formula; space group; functional; remark; formation energy per atom [eV/atom]
MoSeO6; Pmn21; LDA; doubtful: it includes the strain energy of another functional's geometry; -1.21
MgPb3S4; R-3m; r2SCAN; doubtful: it includes the strain energy of another functional's geometry; -0.87